DFT results

Task: estimate the PBE+D3(BJ) result for a neutral Cu interstitial in HfSn2Se6 (C2/m) (27-atom cell).
Answer: maximum atomic displacement in the host lattice 0.326 Å